Crystal & Symmetry & System & Theory & Result & experimental value \\
\hline
Al1 In1 N5 Sc3 & R3m & under biaxial strain of -0.75% in the (10$\bar{1}$0) plane & r²SCAN & hole mass (harmonic mean over directions) 0.651 m_e; energy relative to the unstrained cell 1.957 meV/atom; mean in-plane stress, positive in tension -3.509 GPa & - \\
ordered Ge$_{0.125}$Si$_{0.875}$ & Cm & - & PBEsol & hole mass (harmonic mean over directions) 0.202 m_e & - \\
InSc4N5 & I4/m & - & PBEsol & static dielectric constant 43 & - \\
guanajuatite (bismuth(III) selenide) & - & uniaxial strain ∥ [010]: +1.5% & r2SCAN0 & calculated band gap 2.3 eV & unstrained Bi2Se3 (phase not stated): band gap 0.3 eV (approximate value) \\